Calculated properties

When Hf(NMe2)4 adsorbed on bare tetragonal W2N(001), of the β-Mo2N type (0.68 intact molecules per nm²) is calculated with rev-vdW-DF2 (remark: the same calculation in r2SCAN+rVV10 missed its lab check; the surface is metastable, as it has a lower form), the electronic adsorption energy ΔE_ads, exothermic negative is -4.20 eV.

We ran r2SCAN+rVV10//rev-vdW-DF2 on Rh(acac)3 adsorbed on Rh(211) precovered with 11.2 B per nm² (1.78 nm² cell, acac: acetylacetonate) (remark: the same calculation in rev-vdW-DF2 missed its lab check on clean surfaces; the surface itself rearranges; the slab's lower magnetic state isn't used) and found that its adsorbate binding energy (negative = attractive) is -3.14 eV.

We ran optB88-vdW//rev-vdW-DF2 on O2 adsorbed on (10-15)-oriented ruthenium after prior adsorption of 1.8 C₅H₅ groups per nm² (surface cell area 1.69 nm²) (remark: the same calculation in rev-vdW-DF2 missed its lab check on clean surfaces; the program warned about an electronic state; an adsorbed state may be short-lived; only a state on top of the layer, and a chemisorbed one may have been missed; it may split as it lands) and found that its adsorbate binding energy (negative = attractive) is -0.27 eV.

When EtOH adsorbed on β-Si3N4(10-10) with 4.5 NH2 and 4.5 NH per nm² (coverage 0.76 per nm², intact) is calculated with RPBE-D3//r2SCAN+rVV10 (remark: not checked against measurements), the electronic adsorption energy ΔE_ads, exothermic negative is -0.74 eV.

When NiCl2_ad on the mixed Ni–Si termination of NiSi(111) already covered by Si adatoms at an areal density of 2.6 nm⁻² (surface cell area 1.16 nm²) is calculated with r2SCAN+rVV10//rev-vdW-DF2 (remark: the same calculation in rev-vdW-DF2 missed its lab check on clean surfaces; it may split as it lands), the adsorbate binding energy (negative = attractive) is -3.43 eV and the change in E_ads with respect to the pristine surface (positive = less strongly bound) is 0.63 eV.

We ran rev-vdW-DF2 on adsorbed Ir(C2H4)2(acac) on iridium (211) carrying 4.4 Al adatoms/nm² (1.82 nm² cell, acac: acetylacetonate) (remark: this method missed its lab check on clean surfaces; an adsorbed state may be short-lived) and found that its adsorbate binding energy (negative = attractive) is -3.59 eV.

When O2 on the Si/Ti-terminated C54 TiSi2(131) surface (a < b < c setting) is calculated with r2SCAN+rVV10//rev-vdW-DF2 (remark: the same calculation in rev-vdW-DF2 missed its lab check; some starts fell apart, so it may be short-lived), the adsorbate binding energy (negative = attractive) is -3.12 eV and the E_f (vs. H2O(g), H2(g)) is 1.85 eV.

We ran ωB97M-V//r2SCAN+rVV10 on N2 on the fully Si–Cl terminated Si(111) surface (0.87 intact molecules per nm²) (remark: not checked against measurements) and found that its electronic adsorption energy ΔE_ads, exothermic negative is -0.09 eV.

When SiCl4 adsorbed on Si-terminated PtSi(011) (axes b < a < c) precovered with 3.8 CH2CHCH2 per nm² (surface cell area 1.58 nm²) is calculated with RPBE//rev-vdW-DF2 (remark: the same calculation in rev-vdW-DF2 missed its lab check on clean surfaces), the adsorbate binding energy (negative = attractive) is 0.34 eV and the change in E_ads with respect to the pristine surface (positive = less strongly bound) is 0.10 eV.

When CH3NC(CH3)NCH2 adsorbed on Al-terminated Ni2Al3(10-11) is calculated with r2SCAN+rVV10//rev-vdW-DF2 (remark: the same calculation in rev-vdW-DF2 missed its lab check), the adsorbate binding energy (negative = attractive) is -4.34 eV and the formation energy w.r.t. CH4(g) + NH3(g) + H2(g) is 2.57 eV.

We ran rev-vdW-DF2 on RhCl(CO)2 adsorbed on Al/Rh-terminated RhAl(110) precovered with 15.8 Al per nm² (1.01 nm² cell) (remark: this method missed its lab check on clean surfaces; the surface itself rearranges; a bond is so stretched that an adsorbate may be little more than its pieces; an adsorbed state may be short-lived; it may split as it lands) and found that its adsorbate binding energy (negative = attractive) is -3.68 eV.

When cyclo[C(CH3)(SiI3)CHCHCHCH]* on ZrSi2(021), Si termination, indexed with c < a < b is calculated with RPBE//rev-vdW-DF2 (remark: the same calculation in rev-vdW-DF2 missed its lab check), the adsorbate binding energy (negative = attractive) is 0.52 eV and the ΔE_form (ref. CH4(g), SiH4(g), HI(g), H2(g)) is 6.25 eV.

When iPrOH adsorbed on bare monoclinic HfO2(001) (0.95 intact molecules per nm²) is calculated with r2SCAN+rVV10 (remark: the surface is metastable, as it has a lower form; at best metastable, as a reacted form is lower in r2SCAN+rVV10; a bond of the surface opens), the electronic adsorption energy ΔE_ads, exothermic negative is -2.39 eV.

We ran optB88-vdW//rev-vdW-DF2 on CO2 on Al/Cu-terminated θ-CuAl2(101) (remark: the same calculation in rev-vdW-DF2 missed its lab check) and found that its adsorbate binding energy (negative = attractive) is -0.82 eV and its formation energy w.r.t. H2O(g) + CH4(g) + H2(g) is 1.05 eV.

When EtOH adsorbed on bare rutile GeO2(110) (0.93 intact molecules per nm²) is calculated with RPBE-D3//r2SCAN+rVV10 (remark: depends on the slab's thickness), the electronic adsorption energy ΔE_ads, exothermic negative is -1.39 eV.

When WOCl4 on clean CoSi2(111) with a Si-Co-Si trilayer termination (0.91 intact molecules per nm²) is calculated with vdW-DF2 (remark: not checked against measurements; partly dissociated, with a bond stretched by over 18%; at best metastable, as a reacted form is lower in r2SCAN+rVV10), the electronic adsorption energy ΔE_ads, exothermic negative is -0.85 eV.